First-principles data

aluminium nitride, As_{Al} defect, charge -1, spin 1/2, about Cs symmetry, nucleus: N with 3 Al at 1.82 to 1.83 Å, 2.49 Å from the atom with the most spin by DD-PBE0 on HSE06 geometries (remark: this charge is never the stable one) → isotropic part of the nitrogen-14 hyperfine tensor 56.4 MHz, ¹⁴N dipolar HFCC A_dip (A∥ = A_iso + 2A_dip) 9.94 MHz, CQ(¹⁴N) 0.66 MHz, net unpaired spin inside the atomic Voronoi polyhedron 0.207 electrons
clean Co(0001), reaction butanal → C4H7O* + H* (by C-H scission), at a gas pressure of 10 Pa, in a 0.84 nm² simulation cell by transition-state theory on optB88-vdW//r2SCAN+rVV10 (remark: r2SCAN+rVV10 missed its lab check on sticking probabilities) → activation energy of the reaction from the adsorbed state, from the local Arrhenius slope at 250 °C 0.09 eV, log10[k(250 °C)/s⁻¹] for the adsorbed precursor state reacting 12.1, log10 of the backward rate constant (s⁻¹) at 250 °C 8.2, log10 of the reactive sticking coefficient at 250 °C 0.0